Simulation summary

With hybrid DFT (HSE06), we obtain for Fe on Si's site in alpha-Si3N4 (space group P31c) (on the 6c site with 4 N neighbours at a mean 1.74 Å) (remark: less sure for a partly filled d or f shell; the host's gap may be too narrow; this method missed its lab check) a transition level above valence band (0/-1) of 1.09 eV, a transition level below conduction band (0/-1) of 5.04 eV, a transition level above valence band (-1/-2) of 3.98 eV and a transition level below conduction band (-1/-2) of 2.15 eV. With PBEsol (partly with r2SCAN force constants) + T-matrix and Boltzmann transport, we obtain for substitutional carbon on the beryllium site in wurtzite BeO (space group P6₃mc, No. 186) (orientationally averaged, 1×10²⁰ cm⁻³ defects in the -4 charge state, C displaced on relaxation into an interstitial–vacancy-like pair, without phonon–carrier scattering) (remark: the same calculation in r2SCAN missed its lab check on dopants that give free carriers; the defect's scattering is probably a little low) a reduction of the lattice thermal conductivity at 300 K of 74 % and an added thermal resistivity at 300 K of 7.8 m K/kW. Calculations on the first intermediate in the aqueous cleavage of the Ge-Ge bond of Ge(OGeH3)3-GeH3 (a cluster model of germanium under its native oxide) by OH⁻ (3 further explicit waters, etchant at 1 mol/L, associative path; at this point: adduct) with ωB97M-V/SMD//B3LYP-D4 yield a Ge-Ge Wiberg bond order (bond to the leaving group) of 0.88, an intrinsic atomic orbital charge on the central Ge of 1.31 e and an intrinsic atomic orbital charge on the leaving Ge of 0.21 e. Calculations on gaseous ZrF4(CO) (name: carbonyltetrafluorozirconium) with ωB97M-V without VV10//ωB97X-D3(BJ) yield a dipole moment of 2.30 D.